According to r2SCAN+rVV10, the reaction Ru(tmm)(CO)3 → Ru(tmm)(CO)2* + CO (Ru(tmm)(CO)3 = tricarbonyl(trimethylenemethane)ruthenium) at a full inhibitor layer of butanoic acid (bound by nPrCOOH + OH* → C4H7O2* + H2O; 0.7 per nm²) on methyl-terminated amorphous SiO2 with residual OH (2.8 Si-CH3 and 1.4 OH per nm²), a model of SiOCH (1.45 nm² cell) (remark: not checked against measurements; one patch of a glass that a learned potential made; the slab may have a lower form) has an E(adsorbed products) − E(separated reactants) of 0.86 eV and an E(separated products) − E(separated reactants) of 1.05 eV.

At the r2SCAN+rVV10 level, the reaction In-O + H2O → In-OH + H-O of one molecule with one In-O bond in InGaZnO4 (amorphous) (at one 2.1 Å bond picked for a low product, with the attacked In bonded to 5 O, and the leaving O to 2 In and 2 Zn at angles of 101°, 119° and 128° to the bond) (remark: this method missed its lab check on reaction energies; a learned potential made the glass; other bonds change too; the search is unsure in glasses with a metal; the molecule falls apart with no barrier; the attacked bond doesn't fully break) shows a reaction energy relative to the gas-phase molecule and the pristine glass (negative = exothermic) of -0.80 eV.

According to HSE06-D3(BJ)//r2SCAN+rVV10, the reaction BH2* → BH* + H* (decomposition of an adsorbed fragment; the group's H moves to a surface Si atom that is three or more bonds from its site, and its B atom bonds to a surface Si atom that is two bonds from its site) at the two atoms of one dimer (Si-BH2 and Si-H) on otherwise clean Si(001)-2×1 with in-plane strain ε∥ = −1.5% (2.29 nm² cell) (remark: not checked against measurements; the initial surface has a lower form; the surface rearranged as it relaxed) has an E_rxn to the product, at the best site located of -1.03 eV.

At the optB88-vdW//rev-vdW-DF2 level, the reaction Ni(CH3CH(CH3)NC(CH3)NC(CH3)CH3)(iPr-amd)* → Ni(iPr-amd)* + CH3CH(CH3)NC(CH3)NC(CH3)CH3* on Ni-terminated δ-Ni2Si(100) (axes b < a < c) (iPr-amd: N,N'-diisopropylacetamidinate) (remark: this method puts whole depositions too far uphill) shows a ΔrE for separately adsorbed species of -0.82 eV.